DFT results

With r2SCAN, we obtain for PdPt3Cu4 (Im-3m) an energy of mixing from PdCu and PtCu in the Pm-3m structure of -9.565 meV/atom. Calculations on PdPtCu2 (P4/mmm) with r2SCAN+SOC (remark: doubtful: the cell and its end members may not have kept one structure) yield an energy of mixing from PdCu and PtCu in the Pm-3m structure of -15.68 meV/atom.